DFT (r2SCAN) gives orthorhombic TlGaO$_3$ (Pnma) a crystallographic density D$_x$ of 9.65 g/cm³, a decomposition energy (negative if stable) of 39 meV per atom and a cohesive energy per atom of 4.09 eV/atom.
r²SCAN+rVV10 predicts that LaTa3W3MoSe14 (P-6) has a crystallographic density D$_x$ of 7.86 g/cm³, a decomposition energy (negative if stable) of 55 meV per atom and a cohesive energy per atom of 5.33 eV/atom.
DFT (r2SCAN) predicts that EuTa7O19 (P-6c2) has a crystallographic density D$_x$ of 8.56 g/cm³, a decomposition energy (negative if stable) of -14 meV per atom and a cohesive energy per atom of 7.29 eV/atom.
Experimentally, ZnS (P63mc) has a density of 4.09 g/cm³ (wurtzite 2H, X-ray density). Experimentally, ZnS (phase not stated) has a cohesive energy of 3.18 eV per atom (heats of formation). r²SCAN+rVV10 predicts that wurtzite ZnS has a crystallographic density D$_x$ of 4.18 g/cm³, a decomposition energy (negative if stable) of -568 meV per atom and a cohesive energy per atom of 3.34 eV/atom.
r²SCAN0 predicts that CaLu5Sc5SiO18 (Pmc21) has a crystallographic density D$_x$ of 6.44 g/cm³.
r²SCAN+U predicts that RbPbLaF6 (Imm2) has a crystallographic density D$_x$ of 5.61 g/cm³ and a decomposition energy (negative if stable) of 26 meV per atom.
DFT (r2SCAN) gives cubic Mg$_2$Pd$_6$B (Fm$\bar{3}$m) a crystallographic density D$_x$ of 8.87 g/cm³, a decomposition energy (negative if stable) of -112 meV per atom, a cohesive energy per atom of 4.39 eV/atom and a N(E$_F$) of 0.25 per eV per atom.
DFT (r2SCAN) gives tetragonal RhPd$_3$ZnIn$_3$ (P4/nmm) a crystallographic density D$_x$ of 10.57 g/cm³, a decomposition energy (negative if stable) of 29 meV per atom, a cohesive energy per atom of 3.84 eV/atom and a N(E$_F$) of 0.32 per eV per atom.
r²SCAN+rVV10 gives tetragonal Rb$_4$CaBiI$_3$ (P4/nmm) a crystallographic density D$_x$ of 3.78 g/cm³, a decomposition energy (negative if stable) of 21 meV per atom and a cohesive energy per atom of 2.80 eV/atom.
DFT (r2SCAN) predicts that BaMgAl (P4/nmm) has a crystallographic density D$_x$ of 3.20 g/cm³, a decomposition energy (negative if stable) of 33 meV per atom, a cohesive energy per atom of 2.62 eV/atom and a N(E$_F$) of 0.69 per eV per atom.
PBE0 predicts that Ba7Ca8Ni(O2)16 (P1) (no spin) has a crystallographic density D$_x$ of 4.32 g/cm³.
r²SCAN+rVV10 gives trigonal TlIn$_7$P$_8$ (P3m1) a crystallographic density D$_x$ of 5.07 g/cm³, a decomposition energy (negative if stable) of 34 meV per atom and a cohesive energy per atom of 3.36 eV/atom.
DFT (r2SCAN) predicts that hexagonal Ti$_2$AuO (P6$_3$/mmc) has a crystallographic density D$_x$ of 9.50 g/cm³, a decomposition energy (negative if stable) of 167 meV per atom, a cohesive energy per atom of 5.39 eV/atom and a N(E$_F$) of 0.73 per eV per atom.
DFT (r2SCAN) gives tetragonal WPt$_4$ (I4/m) a crystallographic density D$_x$ of 21.05 g/cm³, a decomposition energy (negative if stable) of -12 meV per atom, a cohesive energy per atom of 6.40 eV/atom and a N(E$_F$) of 0.82 per eV per atom.
DFT (r2SCAN) gives orthorhombic ScGe$_2$ (Cmcm) a crystallographic density D$_x$ of 5.72 g/cm³, a decomposition energy (negative if stable) of 20 meV per atom, a cohesive energy per atom of 4.50 eV/atom and a N(E$_F$) of 0.37 per eV per atom.
r²SCAN+rVV10 gives monoclinic CsRb(SH)(SeH) (P2$_1$) a crystallographic density D$_x$ of 3.19 g/cm³, a decomposition energy (negative if stable) of 31 meV per atom and a cohesive energy per atom of 2.89 eV/atom.
r²SCAN+rVV10 gives tetragonal Cs$_4$TeO$_5$ (I4) a crystallographic density D$_x$ of 5.35 g/cm³, a decomposition energy (negative if stable) of -61 meV per atom and a cohesive energy per atom of 3.60 eV/atom.
DFT (r2SCAN) predicts that trigonal Sc$_{12}$Hg$_6$B$_{18}$O (P31m) (NSP calculation) has a crystallographic density D$_x$ of 6.78 g/cm³, a cohesive energy per atom of 5.28 eV/atom and a N(E$_F$) of 0.329 per eV per atom.
r²SCAN+rVV10 gives monoclinic ordered Cs$_{0.25}$Rb$_{0.75}$CdCl$_3$ (Pm) a crystallographic density D$_x$ of 3.80 g/cm³, a decomposition energy (negative if stable) of 13 meV per atom and a cohesive energy per atom of 3.02 eV/atom.
r²SCAN+rVV10 predicts that trigonal ordered In$_{0.9375}$Ga$_{0.0625}$N (P3m1) has a crystallographic density D$_x$ of 6.89 g/cm³, a decomposition energy (negative if stable) of 12 meV per atom and a cohesive energy per atom of 3.89 eV/atom.
When TlGdSe2 (monoclinic) is measured, the density is 7.13 g/cm³ (X-ray). DFT (r2SCAN) gives hexagonal TlGdSe$_2$ (P6$_3$/mmc) a crystallographic density D$_x$ of 7.25 g/cm³, a decomposition energy (negative if stable) of -45 meV per atom and a cohesive energy per atom of 4.37 eV/atom.
DFT (r2SCAN) gives Zr12Sn3TcO32 (Fmm2) a crystallographic density D$_x$ of 6.23 g/cm³, a decomposition energy (negative if stable) of 59 meV per atom and a cohesive energy per atom of 6.85 eV/atom.
DFT (r2SCAN) predicts that orthorhombic La$_3$CuO (Cmcm) has a crystallographic density D$_x$ of 6.77 g/cm³, a decomposition energy (negative if stable) of 52 meV per atom, a cohesive energy per atom of 4.95 eV/atom and a N(E$_F$) of 0.83 per eV per atom.
DFT (r2SCAN) predicts that CsAg (P213) has a crystallographic density D$_x$ of 4.38 g/cm³ and a cohesive energy per atom of 1.60 eV/atom.